formula	symmetry	case	measured	functional	result
SnHfO3	R-3	-3% biaxial strain in the (0001) plane	-	LDA	computed band gap 1.68 eV
ScGa2AlN4	P-42m	-	-	PET-MAD-S 1.6 (machine-learned potential)	stiffness matrix element C44 119.6 GPa
SrAl2SnO6	P4/mmm	-	-	PET-OMAD-S (machine-learned potential)	atomic volume 10.2 Å³/atom
Ge5Sn	P2/m	-	-	GFN1-xTB (tight binding)	atomic volume 25.5 Å³/atom
BiAl3O6	Pm	-	-	PBE	electron effective mass m* 0.70 m0
AlB2-type ScB2	-	-	a = 3.148 Å (AlB2 type, X-ray powder diffraction), density 3.67 g/cm³ (AlB2 type, 298 K)	r2SCAN	length of lattice vector a 3.146 angstrom; cell length c 3.535 angstrom; theoretical density 3.649 g/cm³; mean nearest-neighbour distance 2.056 angstrom
Ge5Si3	R3m	+0.75% uniaxial strain along [0001]	-	PBEsol	atomic volume 21.7 Å³/atom
TiMo2Ni9	R3m	-	-	PET-OMat-S (machine-learned potential)	bulk modulus 209 GPa